Relaxed structures from a DFT study of Be on In's site at the perfect screw dislocation in InP (F-43m)

They can include metastable forms and reference structures, such as a clean host or a free molecule. Learned potentials proposed many of the starting structures, and made any amorphous part.

The host after the guest has left (288 In and 288 P atoms), relaxed in r2SCAN:
576
Lattice="22.1075 -20.4519 2.0873 21.4886 20.4519 -2.0897 0 0 16.707" pbc="T T T"
In 31.315 10.639 -1.008
P 14.387 9.728 -0.813
P 28.898 9.823 -0.757
In 14.387 7.172 -0.706
In 28.907 7.265 -0.733
In 16.797 10.589 -0.658
P 16.798 13.145 -0.653
P 21.641 9.807 -0.571
In 24.051 10.679 -0.597
In 26.456 14.111 -0.636
P 19.246 6.379 -0.535
P 26.495 6.423 -0.545
In 21.653 7.25 -0.498
P 24.045 13.237 -0.548
In 19.202 14.02 -0.54
In 19.283 3.827 -0.356
In 26.527 3.87 -0.357
P 19.187 16.574 -0.393
P 24.129 2.993 -0.282
In 21.584 17.462 -0.35
In 17.107 0.409 -0.025
In 24.242 0.448 0.041
In 42.428 0.42 -0.026
P 21.498 20.007 -0.045
P 14.776 -0.533 0.057
P 29.089 -0.408 0.141
In 6.023 0.497 0.1
In 31.461 0.496 0.132
P 26.758 -3.8 0.421
In 14.7 -3.076 0.419
P 5.917 3.036 0.411
In 37.424 3.729 0.448
In 29.181 -2.963 0.544
P 12.348 -4.05 0.74
P 35.035 2.789 0.667
In 8.326 3.848 0.678
P 31.622 -7.242 0.841
In 12.283 -6.569 0.822
P 8.327 6.415 0.783
In 32.541 7.214 0.941
P 10.742 9.78 1.011
P 32.543 9.778 1.041
In 34.055 -6.482 1.134
P 34.085 -3.936 1.099
In 10.743 7.214 1.13
P 9.835 -7.254 1.187
In 13.162 10.601 1.239
P 30.132 6.407 1.336
In 27.686 10.702 1.345
P 13.234 2.891 1.385
P 15.612 6.344 1.422
P 27.692 13.265 1.416
In 15.574 13.994 1.42
In 36.478 -3.077 1.512
P 11.156 -0.614 1.523
In 30.151 3.849 1.519
In 18.022 7.206 1.536
In 25.275 7.28 1.537
P 18.013 9.763 1.452
P 25.274 9.838 1.48
In 20.422 10.632 1.518
P 4.942 -3.782 1.634
In 7.341 -2.875 1.559
In 15.629 3.785 1.595
P 22.87 6.403 1.599
P 20.413 13.188 1.551
In 22.819 14.063 1.558
P 27.746 3.007 1.745
P 22.79 16.616 1.722
P 36.446 -0.536 1.821
P 20.5 2.964 1.764
In 22.899 3.849 1.777
In 13.464 0.383 2.012
In 38.818 0.37 2.007
P 18.212 -0.467 2.129
In 20.607 0.419 2.094
In 2.387 0.455 2.072
P 7.242 -0.354 2.166
P 25.471 -0.407 2.167
In 27.875 0.478 2.193
P 20.818 -17.489 2.39
In 23.214 -16.599 2.403
P 23.118 -3.832 2.408
In 18.285 -3.018 2.396
P 15.885 -3.898 2.532
In 25.525 -2.957 2.473
P 38.671 2.9 2.491
In 4.72 3.878 2.518
P 23.18 -14.046 2.561
In 18.328 -13.267 2.605
In 25.587 -13.18 2.642
In 20.733 -9.826 2.615
P 20.728 -7.267 2.563
In 23.136 -6.389 2.574
P 32.856 -0.374 2.578
P 15.92 -14.153 2.714
P 18.324 -10.705 2.669
P 25.582 -10.62 2.672
P 27.989 -7.192 2.718
In 15.89 -6.454 2.669
P 30.404 -3.789 2.705
In 11.038 -3.021 2.698
In 27.989 -9.749 2.811
P 9.556 3.126 2.839
In 13.48 -9.869 2.89
P 13.486 -7.312 2.925
In 30.411 -6.354 2.888
In 33.752 3.773 2.893
In 32.812 -2.915 3.031
P 33.766 6.337 2.974
In 9.489 0.59 3.087
In 31.323 10.668 3.163
P 35.268 -7.294 3.263
In 8.623 -6.332 3.318
P 11.983 6.351 3.271
In 11.991 3.779 3.397
In 28.897 7.289 3.426
P 14.376 9.775 3.367
P 28.902 9.848 3.409
P 8.663 -3.758 3.511
In 14.39 7.21 3.476
In 16.794 10.612 3.523
P 16.781 13.169 3.53
In 26.457 14.098 3.533
P 37.668 -3.907 3.623
P 31.371 3.001 3.628
P 19.242 6.356 3.643
P 26.49 6.432 3.621
P 21.644 9.792 3.606
In 24.051 10.667 3.578
P 24.049 13.224 3.625
In 19.192 14.029 3.641
P 16.858 2.92 3.732
In 21.648 7.235 3.678
In 40.066 -3.032 3.787
In 3.702 -2.949 3.768
In 35.086 0.382 3.834
In 19.266 3.799 3.822
In 26.508 3.88 3.808
P 19.16 16.584 3.789
In 21.562 17.465 3.832
P 24.114 2.995 3.883
P 40.001 -0.486 4.087
P 21.464 20.01 4.144
P 3.539 -0.415 4.152
P 21.829 -0.447 4.19
In 16.904 0.383 4.153
In 24.21 0.45 4.197
In 42.387 0.41 4.151
In 5.911 0.457 4.242
P 14.464 -0.488 4.258
P 29.071 -0.387 4.365
P 24.428 -17.451 4.475
In 19.579 -16.653 4.505
P 19.5 -3.878 4.491
In 21.9 -2.996 4.476
In 31.46 0.519 4.479
In 19.516 -6.434 4.649
P 26.742 -3.799 4.606
In 14.636 -3.034 4.593
P 5.946 3.02 4.592
In 37.398 3.732 4.625
P 19.551 -14.097 4.676
P 26.803 -14.018 4.737
In 21.958 -13.216 4.657
P 21.949 -10.658 4.706
In 24.36 -9.786 4.748
P 17.112 -7.311 4.741
P 24.353 -7.227 4.682
In 29.155 -2.939 4.739
In 14.705 -13.301 4.838
In 17.112 -9.868 4.772
In 26.763 -6.357 4.78
In 29.211 -13.162 4.924
P 14.706 -10.744 4.932
P 29.211 -10.605 4.916
P 12.195 -3.78 4.888
P 35 2.824 4.85
In 8.329 3.969 4.9
P 31.621 -7.221 5.021
In 12.229 -6.374 4.989
P 8.318 6.503 4.972
In 31.631 -9.783 5.142
In 32.528 7.225 5.11
P 34.01 -3.798 5.209
P 10.746 9.812 5.186
P 32.54 9.788 5.209
In 34.027 -6.363 5.279
In 10.755 7.245 5.302
P 9.83 -7.217 5.366
In 13.147 10.681 5.408
P 30.105 6.462 5.506
In 27.678 10.701 5.517
P 13.22 2.829 5.596
P 15.61 6.319 5.587
P 18.017 9.757 5.619
P 27.677 13.256 5.595
In 15.55 14.039 5.594
In 36.419 -3.022 5.677
In 7.368 -2.922 5.709
In 30.088 3.917 5.681
In 18.02 7.196 5.711
In 25.275 7.273 5.713
P 25.271 9.83 5.657
In 20.427 10.629 5.692
P 20.422 13.187 5.718
In 22.83 14.064 5.729
P 4.955 -3.8 5.802
In 15.62 3.753 5.781
P 22.871 6.399 5.776
P 20.501 2.96 5.938
P 27.7 3.023 5.911
P 22.808 16.62 5.883
P 36.333 -0.478 5.952
In 9.47 0.554 6.041
In 22.9 3.845 5.953
P 18.207 -0.482 6.224
In 20.592 0.413 6.229
In 38.735 0.371 6.168
P 7.129 -0.415 6.292
P 25.373 -0.414 6.331
In 2.369 0.452 6.284
In 27.75 0.485 6.334
In 13.365 0.346 6.445
P 20.803 -17.497 6.566
In 23.201 -16.611 6.576
P 23.107 -3.84 6.596
In 18.27 -3.027 6.553
P 23.18 -14.055 6.736
P 20.723 -7.271 6.748
P 15.873 -3.912 6.662
In 25.511 -2.958 6.66
P 38.655 2.902 6.661
In 4.713 3.874 6.669
In 18.319 -13.269 6.782
In 25.587 -13.179 6.82
P 25.581 -10.621 6.847
In 20.729 -9.83 6.796
In 15.887 -6.467 6.826
In 23.131 -6.396 6.756
P 15.911 -14.152 6.9
P 18.32 -10.707 6.853
P 27.987 -7.202 6.896
P 30.394 -3.786 6.886
P 32.735 -0.312 6.882
In 13.476 -9.868 7.023
In 27.994 -9.761 6.984
P 13.474 -7.31 7.018
P 9.548 2.99 6.967
In 30.402 -6.347 7.07
In 11.046 -3.128 7.13
In 33.686 3.795 7.058
P 33.753 6.36 7.147
In 32.778 -2.858 7.23
In 31.316 10.65 7.345
P 35.227 -7.193 7.434
P 11.97 6.349 7.436
In 8.605 -6.352 7.509
In 11.945 3.781 7.545
P 14.383 9.758 7.496
P 11.16 -0.612 7.616
In 14.386 7.195 7.629
In 28.877 7.321 7.603
P 28.888 9.867 7.589
P 8.617 -3.794 7.724
P 31.301 3.029 7.738
In 16.794 10.613 7.684
P 16.786 13.172 7.677
In 26.464 14.105 7.716
P 37.615 -3.856 7.797
P 19.257 6.371 7.819
P 26.484 6.432 7.804
P 21.652 9.8 7.784
In 24.06 10.674 7.756
P 24.054 13.232 7.804
In 19.197 14.03 7.802
In 3.721 -2.94 7.932
P 16.896 2.931 7.913
In 21.664 7.243 7.858
P 19.174 16.584 7.935
In 40.029 -3.017 7.965
In 35.008 0.419 8.013
In 19.292 3.82 8.001
In 26.504 3.878 7.999
In 21.577 17.461 7.989
P 24.105 2.998 8.069
P 39.915 -0.472 8.266
P 3.628 -0.402 8.322
In 17.117 0.404 8.328
In 42.319 0.409 8.326
P 21.478 20.008 8.269
P 14.783 -0.534 8.41
P 21.76 -0.442 8.374
P 28.907 -0.397 8.45
In 24.147 0.451 8.375
In 6.027 0.496 8.452
P 24.417 -17.452 8.652
In 19.565 -16.656 8.678
P 19.473 -3.871 8.666
In 21.875 -2.99 8.651
In 31.253 0.576 8.724
P 19.548 -14.1 8.849
In 21.955 -13.222 8.829
In 19.501 -6.427 8.825
P 26.74 -3.81 8.789
In 14.703 -3.075 8.771
P 5.919 3.035 8.765
In 37.392 3.751 8.786
P 26.804 -14.019 8.914
P 21.951 -10.665 8.881
In 17.099 -9.858 8.949
In 24.36 -9.791 8.925
P 17.093 -7.297 8.92
P 24.353 -7.234 8.86
In 29.145 -2.915 8.902
In 14.689 -13.269 9.012
In 26.762 -6.363 8.957
P 34.987 2.86 8.994
In 8.328 3.848 9.03
In 29.206 -13.144 9.134
P 14.683 -10.703 9.106
P 29.212 -10.589 9.106
P 12.351 -4.047 9.093
P 8.329 6.415 9.134
P 31.625 -7.204 9.203
In 12.285 -6.565 9.174
In 31.637 -9.773 9.327
In 32.543 7.238 9.296
P 10.746 9.781 9.358
P 32.548 9.799 9.395
P 9.837 -7.244 9.54
In 34.005 -6.277 9.486
P 33.945 -3.667 9.497
In 10.746 7.215 9.48
In 13.166 10.612 9.549
P 13.238 2.891 9.736
P 30.105 6.527 9.677
In 27.689 10.707 9.713
In 30.11 4 9.806
P 15.616 6.344 9.753
P 18.015 9.766 9.787
P 25.278 9.84 9.841
P 27.695 13.269 9.776
In 15.567 14.021 9.751
In 36.395 -2.984 9.883
In 7.348 -2.878 9.91
P 11.163 -0.614 9.879
In 15.634 3.784 9.941
In 18.025 7.208 9.882
In 25.283 7.283 9.898
In 20.424 10.633 9.864
P 20.415 13.19 9.889
In 22.822 14.062 9.905
P 4.95 -3.787 9.983
P 22.878 6.403 9.961
P 20.507 2.964 10.128
P 27.739 3.022 10.081
In 22.907 3.848 10.147
P 22.794 16.616 10.059
P 36.208 -0.437 10.19
In 13.472 0.383 10.365
In 38.662 0.392 10.365
In 2.372 0.451 10.407
P 18.212 -0.466 10.493
P 7.249 -0.357 10.514
P 25.33 -0.419 10.503
In 20.606 0.421 10.469
In 27.697 0.462 10.489
P 20.791 -17.496 10.74
In 23.195 -16.61 10.755
P 23.095 -3.842 10.763
In 18.284 -3.017 10.752
In 25.496 -2.96 10.828
P 38.64 2.925 10.835
P 23.173 -14.054 10.913
P 20.721 -7.272 10.917
In 23.127 -6.396 10.927
P 15.886 -3.895 10.886
In 4.713 3.871 10.868
In 18.322 -13.266 10.954
In 25.581 -13.183 10.995
P 18.321 -10.705 11.021
P 25.583 -10.621 11.025
In 20.729 -9.83 10.968
In 15.893 -6.451 11.022
P 15.911 -14.136 11.061
P 27.997 -7.184 11.077
P 30.446 -3.753 11.07
In 11.042 -3.021 11.053
In 13.485 -9.859 11.241
In 27.991 -9.744 11.166
P 9.556 3.122 11.19
In 33.779 3.794 11.211
P 13.488 -7.304 11.277
In 30.417 -6.329 11.253
P 33.78 6.358 11.325
In 9.493 0.587 11.441
P 35.269 -7.279 11.544
In 31.33 10.67 11.526
In 31.263 0.632 11.593
P 11.983 6.344 11.618
In 8.627 -6.33 11.675
In 32.846 -2.991 11.744
In 11.991 3.774 11.747
P 14.382 9.756 11.681
In 14.394 7.195 11.809
In 28.905 7.302 11.818
P 28.906 9.859 11.783
P 16.79 13.166 11.849
P 37.674 -3.873 11.933
P 8.666 -3.757 11.867
P 31.358 3.161 11.863
In 16.794 10.608 11.858
In 24.05 10.669 11.936
In 26.456 14.096 11.893
P 19.241 6.361 11.995
P 26.5 6.439 11.988
In 21.649 7.238 12.035
P 21.64 9.796 11.959
P 24.044 13.227 11.98
In 19.198 14.033 11.978
In 3.708 -2.954 12.113
In 40.077 -3.01 12.12
P 16.859 2.925 12.086
P 19.181 16.589 12.114
In 19.268 3.803 12.182
In 26.538 3.884 12.156
In 21.581 17.47 12.171
P 24.138 3.002 12.254
P 40.003 -0.461 12.376
P 3.539 -0.419 12.484
In 16.909 0.387 12.515
In 35.277 0.399 12.477
In 42.396 0.42 12.467
P 21.487 20.017 12.461
P 14.47 -0.486 12.615
P 21.838 -0.438 12.571
P 29.052 -0.343 12.554
In 5.911 0.452 12.584
In 24.223 0.458 12.598
P 24.42 -17.457 12.823
P 19.5 -3.872 12.849
In 21.898 -2.988 12.835
In 19.561 -16.654 12.853
In 14.639 -3.033 12.949
P 5.942 3.013 12.94
P 19.546 -14.095 13.026
In 21.954 -13.217 13.008
P 24.355 -7.224 13.033
In 19.519 -6.427 13.003
P 26.746 -3.788 12.954
In 29.148 -2.884 13.042
P 32.989 -0.617 13.022
In 37.437 3.778 12.988
P 26.797 -14.026 13.088
P 21.95 -10.657 13.058
In 17.119 -9.859 13.125
In 24.36 -9.784 13.099
P 17.116 -7.302 13.095
In 26.765 -6.347 13.132
In 14.712 -13.28 13.191
P 12.197 -3.778 13.244
P 35.043 2.888 13.2
In 29.205 -13.176 13.276
P 14.713 -10.726 13.285
P 29.204 -10.62 13.269
In 12.232 -6.372 13.345
In 8.325 3.957 13.251
P 8.311 6.489 13.324
P 31.632 -7.254 13.374
In 31.625 -9.814 13.496
In 32.549 7.213 13.47
P 10.747 9.779 13.539
P 32.547 9.778 13.568
P 9.833 -7.214 13.725
In 34.089 -6.574 13.668
P 34.17 -4.056 13.67
In 10.75 7.219 13.655
In 13.179 10.56 13.77
P 13.216 2.828 13.949
P 15.602 6.323 13.939
P 30.138 6.416 13.874
In 27.68 10.694 13.891
In 15.591 13.974 13.948
In 30.158 3.851 14.035
P 18.008 9.76 13.966
P 25.269 9.832 14.017
In 20.418 10.634 14.041
P 27.675 13.252 13.959
In 36.515 -3.073 14.062
In 7.365 -2.924 14.064
In 15.615 3.757 14.132
P 22.872 6.404 14.135
In 18.012 7.2 14.059
In 25.278 7.274 14.076
P 20.414 13.193 14.068
In 22.823 14.07 14.082
P 4.951 -3.801 14.157
P 22.803 16.627 14.238
P 20.509 2.966 14.298
P 27.752 3.032 14.272
In 22.91 3.85 14.314
P 36.613 -0.531 14.407
In 9.463 0.548 14.393
In 38.939 0.403 14.549
P 18.219 -0.473 14.589
P 7.12 -0.416 14.643
In 20.608 0.42 14.609
In 2.388 0.454 14.62
P 25.493 -0.393 14.7
In 27.907 0.501 14.655
In 13.36 0.346 14.797
P 20.801 -17.491 14.91
In 23.201 -16.609 14.925
P 23.121 -3.825 14.948
In 18.273 -3.02 14.911
P 15.877 -3.908 15.019
In 25.526 -2.944 15.008
P 38.695 2.92 15.015
In 4.713 3.872 15.019
P 23.178 -14.053 15.087
In 18.337 -13.249 15.136
In 20.739 -9.817 15.149
P 20.733 -7.258 15.101
In 23.14 -6.383 15.107
In 25.585 -13.181 15.172
P 18.33 -10.69 15.207
P 25.577 -10.624 15.199
P 27.984 -7.213 15.244
In 15.891 -6.463 15.182
P 30.409 -3.808 15.207
P 15.929 -14.116 15.257
In 27.99 -9.772 15.336
P 33.085 -0.692 15.261
P 9.543 2.984 15.321
In 13.48 -9.867 15.38
P 13.477 -7.309 15.375
In 30.401 -6.373 15.409
In 33.804 3.776 15.421
In 11.043 -3.13 15.485
P 33.775 6.341 15.511
In 32.878 -3.217 15.66
P 35.298 -7.348 15.804
P 11.966 6.34 15.795
In 8.602 -6.353 15.866
In 11.94 3.774 15.901
P 11.155 -0.614 15.967
P 8.613 -3.794 16.08
P 31.417 2.98 16.121
P 37.71 -3.927 16.153
In 40.097 -3.032 16.317
In 3.718 -2.936 16.287
P 16.887 2.937 16.267
In 35.271 0.324 16.428
P 40.064 -0.487 16.629
P 3.622 -0.397 16.677
P 21.829 -0.429 16.735
P 24.419 -17.45 17
In 19.598 -16.635 17.037
P 19.486 -3.861 17.02
In 21.89 -2.98 17.007
P 19.562 -14.083 17.204
In 21.967 -13.21 17.184
P 21.957 -10.653 17.235
P 24.359 -7.225 17.211
In 19.509 -6.42 17.18
P 26.8 -14.024 17.266
In 17.106 -9.852 17.305
In 24.366 -9.783 17.279
P 17.1 -7.291 17.275
In 26.769 -6.358 17.305
In 14.704 -13.264 17.377
In 29.202 -13.157 17.486
P 14.689 -10.7 17.464
P 29.203 -10.604 17.458
In 31.63 -9.805 17.675
